DFT results

Q: What does r²SCAN+U give for PbMn2OsO8 in Cmmm?
A: The calculated E_gap is 0.0 eV.